| Formula | Method | Remark | Thermochemical threshold energy at 0 K [eV] |
|---|---|---|---|
| gas-phase ion-pair formation e⁻ + Sb(vinyl) → Sb⁻ + C2H3⁺ + e⁻ | ωB97M-V//ωB97X-D3(BJ) | not checked against measurements | 9.90 |
| the gas-phase dissociative electron attachment e⁻ + YCl3(OMe2) → YCl2(OMe2)⁻ (as loosely held pieces) + Cl | PBE0-D3(BJ)//ωB97X-D3(BJ) | not checked against measurements | 5.06 |
| the gas-phase dissociative electron attachment e⁻ + SnMe3(NCO) → SnMe3⁻ + NCO | ωB97M-V//ωB97X-D3(BJ) | not checked against measurements | 2.62 |
| dissociative attachment process e + Si(SiH3)F2 → F⁻ + Si(SiH3)F in the gas phase | ωB97M-V//ωB97X-D3(BJ) | not checked against measurements | 1.93 |